DFT results

radium rhodium oxide RaRhO₃ (P6₃/mmc, no. 194) by r²SCAN => energy to give off O2 3.51 eV per molecule, mass that the first step gives off as O2 2.1 %
Zr3TiNi2 (Fmm2) by r²SCAN => volume 17 Å³/atom